Computed values

At the HSE06 level, an O vacancy holding one H in amorphous InGaZnO4 (mean over 3 sites with 1 In + 2 Ga + 1 Zn around the site) (remark: a learned potential made the glass; not checked against measurements; the RPA puts such levels lower in energy; leaves out sites that trap nothing; some of its traps are shallow in r2SCAN, and may ionise in a larger cell) shows a transition level below conduction band (+1/-1) of -0.96 eV and a transition level below conduction band (+1/-1, after any downhill hop at each charge) of -1.00 eV.